Calculated properties

a-SiO2 with a surface OH coverage of 4.1 per nm², reaction [C2H3O2]* + Hf(MeCp)2Me2 → Me* + [C2H3O2]Hf(MeCp)2Me (Hf(MeCp)2Me2 = dimethylbis(methylcyclopentadienyl)hafnium) at a full inhibitor layer of acetic acid (bound by AcOH + OH* → C2H3O2* + H2O; 3.4 per nm²), lateral cell area: 1.45 nm²; ωB97M-V//r2SCAN+rVV10 (remark: not checked against measurements; one patch of a glass that a learned potential made; the slab has a lower form); reaction energy from the separated reactants to the adsorbed products: -1.48 eV
amorphous In-Ga-Zn-O (In:Ga:Zn = 1:1:2), O atom (neighbours Zn at 1.94 Å (which has 4 O), Ga at 1.98 Å (4 O), In at 2.24 Å (5 O), In at 2.32 Å (6 O); 2.32 Å from the defect) at an O vacancy (charge +2; the missing O was bonded to 2 Ga and 1 Zn; nearest metals Ga at 2.1 Å, Zn at 2.4 Å, Zn at 3.1 Å, Ga at 3.2 Å and Zn at 3.5 Å); HSE06 on r2SCAN geometries (remark: such values missed their lab check; a learned potential made the glass; the sign means little, as η is near 1); ¹⁷O NMR quadrupolar coupling parameter C_Q: 2.72 MHz; ηQ: 0.89
TS2 (Si–N bond cleavage, SiCN model cluster Si(NH2)3-NHSi(CH3)3, aqueous HF + H3O⁺ etchant), 3 further explicit waters, etchant at 1 mol/L, its parts already together, associative path; at this point: Si-O forms; B3LYP-D4/C-PCM; Si-N bond distance (bond to the leaving group): 1.766 angstrom; magnitude of the imaginary wavenumber: 74 cm⁻¹; length of the partially formed Si-O bond: 2.714 angstrom; angle between the forming bond and the leaving-group bond: 94 °
baddeleyite-type HfO2, V_O center, charge +1, spin 1/2, on the O site with 3 Hf at a mean 2.08 Å, about C1 symmetry, nucleus: Hf with 6 O at 2.03 to 2.17 Å, 4.1 Å from the atom with the most spin; hybrid DFT (HSE06); spin density integrated over the atom's Voronoi cell: 0.184 electrons; s-orbital spin population in the atom's PAW sphere: 0.003 electrons; site-projected net spin of p character (PAW sphere): 0.005 electrons; atomic d spin population ρd (PAW sphere): 0.057 electrons
zinc-blende GaP, V_Ga center, charge 0, spin 3/2, about Td symmetry, nucleus: P with 4 Ga at 2.36 to 2.38 Å, 3.9 Å from the atom with the most spin, mean of 12 alike; r2SCAN on HSE06 geometries (remark: the isotropic part lacks core polarization); ³¹P Fermi contact hyperfine constant: 13.9 MHz; ³¹P dipolar HFC A_dip (A∥ = A_iso + 2A_dip): 5.54 MHz
reaction of RhH(CO)4 with HI to form RhI(CO)4 and H2 in the gas phase; transition-state theory with Eckart tunneling on ωB97M-V//ωB97X-D3(BJ) (remark: this method missed its lab check on rates); base-10 logarithm of the high-pressure-limit probability of reaction per collision at 100 °C: -19.1; base-10 logarithm of the high-pressure-limit probability of reaction per collision at 200 °C: -15.8; base-10 logarithm of the high-pressure-limit probability of reaction per collision at 300 °C: -13.6; base-10 logarithm of the high-pressure-limit probability of reaction per collision at 400 °C: -12.0
layered hexagonal (held flat) AlN with In on 16.7% of the cation sites, stress-free, one quasi-random Al40In8N48 cell; r2SCAN+rVV10; average AIM (Bader) charge of Al: 2.52 e; average AIM (Bader) charge of In: 1.66 e; average AIM (Bader) charge of N: -2.37 e
layered hexagonal AlN co-doped with 4.17 cat% Zn and 2.08 cat% Ta, held flat, no applied stress, one SQS realization with cell contents Al45Zn2TaN48; r2SCAN+rVV10; effective CN of Al: 4.6; d_mean(Al), bond length: 1.945 angstrom; effective CN of Zn: 4.7; d_mean(Zn), bond length: 2.062 angstrom; effective CN of Ta: 4.7; d_mean(Ta), bond length: 1.989 angstrom
B4C (space group #8), Ni_i center, optimal growth conditions for doping, Ni at -0.37 eV on a chemical-potential scale where the pure element is 0; r2SCAN with HSE06 band edges (remark: a lower state may be missing; the defect may not keep this charge in a larger cell; not checked against measurements); defect formation energy ΔHD,q (q = -3, EF = EV): 14.65 eV
bare TiN(100) vs. a-SiO2, σ(OH) = 4.1 nm⁻², initial uptake of tricarbonyl(trimethylenemethane)ruthenium after the inhibitor benzenethiol (100 Pa; a layer with a one-molecule gap in each cell wherever it stays), under 10 Pa of precursor; transition-state theory on optB88-vdW//r2SCAN+rVV10 (no better than guessing on published processes) (remark: r2SCAN+rVV10 missed its lab check on sticking probabilities; first steps on ideal surfaces, not a film's selectivity; one patch of a glass that a learned potential made; the limits are for a further step that takes 1 s or no time; the reference surface relaxed to a lower form; the slab has a lower form; this approach missed its lab check on selectivity; uptake on TiN(100) is rough); lower limit of log10(uptake rate on TiN(100) / uptake rate on SiO2) at 250 °C: -4.7; lower limit of log10(uptake rate on TiN(100) / uptake rate on SiO2) at 350 °C: -5.1; upper estimate of the log10 relative uptake rate, TiN (100) versus SiO2, at 250 °C: -2.5; upper estimate of the log10 relative uptake rate, TiN (100) versus SiO2, at 350 °C: 0.0
Si nitride Si-N bond cleavage by NH2O⁻ (Si(NH2)2(OH)-NHSiH3 cluster, aqueous phase), 3 additional explicit water molecules, 1 M etchant, associative mechanism; PBE0-D3(BJ)/SMD//B3LYP-D4 (remark: this method missed its lab check); Gibbs free energy of the reactant complex relative to the separated reactants at 25 °C: -13.1 kJ/mol; Gibbs free energy of the first transition state (Si-O bond formation) relative to the separated reactants at 25 °C: 38.2 kJ/mol; ΔG(INT1, adduct) at 25 °C relative to separated reactants: 13.9 kJ/mol; TS2 free energy referenced to the free reactants (H-transfer step, T = 25 °C): 47.2 kJ/mol; G(INT2, adduct) − G(separated reactants) at 25 °C: 51.8 kJ/mol; ΔG of the product complex vs. separated reactants (25 °C): -20.7 kJ/mol
gaseous EtCOMe, name: 2-butanone; binary-encounter-Bethe (BEB) theory on Hartree-Fock orbitals with an ωB97M-V threshold; peak total electron-impact ionisation cross-section: 11.1 Å²
gas-phase ion-pair formation e⁻ + Cu(NHMe) → Cu⁻ + NHMe⁺ (rearranged) + e⁻; r2SCAN-D4//ωB97X-D3(BJ) (remark: not checked against measurements); thermochemical reaction threshold ΔE(0 K): 7.12 eV
an isolated pair of neutral Rh and Bi atoms, lowest electronic state found, the interaction energy over the bare nuclei's repulsion; scalar-relativistic r2SCAN (remark: not checked against measurements); screening function at an interatomic distance of 0.4 Å: 0.0618; screening function at an interatomic distance of 0.45 Å: 0.0487; screening function at an interatomic distance of 0.5 Å: 0.0391; screening function at an interatomic distance of 0.6 Å: 0.0262; screening function at an interatomic distance of 0.7 Å: 0.0178; screening function at an interatomic distance of 0.8 Å: 0.0120
TS3 structure on the Ge–O cleavage pathway of Ge(OH)F2-OGe(OH)3 (a molecular model of GeO2) reacting with H3PO4 in water, 3 further explicit waters, etchant at 1 mol/L, associative path; at this point: H transfer; B3LYP-D4/C-PCM; Ge-O bond distance (bond to the leaving group): 1.919 angstrom; magnitude of the imaginary wavenumber: 350 cm⁻¹
zinc-blende SiC, N_C-V_C associate, 3C polytype, charge 0, spin 1/2, about Cs symmetry, nucleus: Si with 4 C at 1.88 to 1.89 Å, 3.06 Å from the atom with the most spin, mean of 2 alike; DD-PBE0 on HSE06 geometries (remark: the isotropic part lacks core polarization); Si-29 contact hyperfine constant: -16.6 MHz; ²⁹Si anisotropic hyperfine parameter b (with A∥ = a + 2b): -2.33 MHz